crystal	space group	system	functional	remark	result	experimental value
LiAg₃Ge₂O₆	P2₁, #4	-	r2SCAN	-	mean electron effective mass 0.40 electron masses	-
ordered Sn₀.₅Ge₀.₅	P3̄m1, #164	at 1 GPa	WC	-	volume 28 Å³ per atom	-
LiRuCl₆	R3̄, #148	-	HSE06	not the ground state	bulk modulus 13 GPa	-
MgZnHg₂S₄	I4̄2m, #121	-	PBEsol	doubtful	mean electronic relative permittivity 7.299; long-wavelength refractive index (mean over directions) 2.702	-
RbFeSe₂	C2/c, #15	-	r2SCAN	-	largest spin moment on one atom 3.429 μB	ordered moment 2.66 μB (for Fe, moment perpendicular to chain)
MgZn₅CdO₇	Cm, #8	-	HSE06	without LO-TO splitting	highest zone-center phonon frequency 603 cm⁻¹	-
Ti₃AuZn₂	P4mm, #99	-	PET-OMat-S (machine-learned potential)	-	bulk modulus 116 GPa	-
ordered SrS₀.₇₅Se₀.₂₅	Pm3̄m, #221	-	EV93	-	mean electron effective mass 0.45 electron masses	-